{"formula": "AlN", "case": "(Li_Al–Ga_Al) defect complex, q = -2", "xc": "r2SCAN", "remark": "such values missed their lab check, which had only other elements", "initial-state Al 2p BE shift vs. the perfect crystal (avg. of 4 atoms, 2.7 Å from defect center) [eV]": -1.21, "initial-state Al 2p core-level binding energy shift relative to the pristine crystal for an atom 3.8 Å from the defect center [eV]": -1.10, "initial-state Al 2p BE shift vs. the perfect crystal (avg. of 2 atoms, 4.4 Å from defect center) [eV]": -1.09}